First-principles data

- ordered Ge0.5Si2.5N4 (Pm, no. 6): HSE06@PBE calculated maximum bandgap in the neighbourhood of the Fermi energy 5.439 eV, calculated occupied-unoccupied gap 5.439 eV
- PtNiSi2 (P4mm, no. 99), neutral vacancy on the Ni sublattice (V_Ni), 32-site supercell, all Δμ = 0 relative to the elemental phases: MACE-MPA-0 (machine-learned potential) E_form 1.46 eV
- rock-salt ScN (Fm-3m), C substituting for N, 1 in 16: DFT (PBEsol) (remark: doubtful: the moment doesn't fit the electron count, so bands are partly filled on this k-mesh) total spin moment m_s of the cell 0.778 μB, largest local magnetic moment (spin contribution) 0.128 μB
- rock-salt LaAs: r2SCAN meta-GGA formation enthalpy -1.86 eV per atom; vs lab value: formation enthalpy = -73 kcal/mol, or -1.58 eV/atom (NaCl structure)
- 4H-SnS2 (P63mc, no. 186), free-standing 2D crystal, N = 2 layers: PBEsol+D3(BJ) calculated E_g^dir 1.599 eV; vs lab value: bulk SnS2 (CdI2 type, P-3m1): smallest direct gap = 2.88 eV (single crystal, forbidden direct transitions, optical absorption)
- W3S4Se2 (Cm, no. 8), free-standing 2D crystal, N = 2 layers: HSE06@PBE (remark: doubtful) electron affinity χ 4.14 eV
- bct Si (I4/mmm): GFN1-xTB (tight binding) second-order elastic constant C44 36.02 GPa
- Cu2ZnSiSe4 (I-4), Ga substituting for Zn, 1 in 4: r2SCAN meta-GGA unit cell dimension a 5.569 Å, lattice parameter c 11.06 Å, ⟨d⟩ from the doped site to its 4 NNs 2.558 Å, relative variation of the volume per atom 1.416 %